crystal & system & method & remark & C_Q(⁹¹Zr) [MHz] \\
\hline
monoclinic zirconium dioxide & fluorine on the oxygen site adjacent to hafnium on the zirconium site, charge 0, spin 1/2, on the O site with 3 Zr at a mean 2.09 Å, about C1 symmetry, nucleus: Zr with 7 O at 2.07 to 2.26 Å, 3.39 Å from the atom with the most spin & DD-PBE0 on HSE06 geometries & not checked against measurements & -27.1 \\